Simulation summary

In<sub>4</sub>Te<sub>3</sub>S [P6<sub>3</sub>mc, no. 186] by G₀W₀@r²SCAN -> theoretical excess of the least direct gap over the band gap by G0W0, before the exciton 0.00 eV
YZr<sub>2</sub>N<sub>3</sub> [P-3m1, no. 164] by PBEsol -> resistivity at 300 K of a square wire 8 nm wide 26.3 μΩ cm
Cd2SnSiAs4 [I-4] by HSE06 with spin-orbit coupling where it matters, at 300 K -> density-of-states mass of the electrons in HSE06 0.06 mₑ
SrLaBi [I4/mmm], (001) surface by r²SCAN+rVV10 -> work function 2.10 eV